First-principles data

With harmonic transition-state theory on r2SCAN+rVV10//rev-vdW-DF2, we obtain for the reaction Si2H6* → 2 SiH3* on Mo(321) precovered with 3.6 N(CH3)2 per nm² (1.11 nm² cell) (remark: the same calculation in rev-vdW-DF2 missed its lab check on clean surfaces' barriers; an adsorbed state may be short-lived; only a state on top of the layer, and a chemisorbed one may have been missed; it may split as it lands; the layer rearranges into a higher form than its reference, and a lower one may exist; getting through the layer probably has a higher barrier; only an estimate, as no saddle converged) a log10 of the forward rate constant in s⁻¹ (200 °C) of 13.0, a log10 of the forward rate constant in s⁻¹ (300 °C) of 13.1 and a log10 of the forward rate constant in s⁻¹ (400 °C) of 13.1.
With r2SCAN+rVV10 on r2SCAN geometries, we obtain for interstitial Fe in amorphous Si₃N₄ (ensemble mean over amorphous models, lowest-energy site in each) (remark: not checked against measurements; a learned potential made the glass; the guest binds to a flaw of the glass in some cells) a transition level above valence band (+2/+1) of 1.27 eV.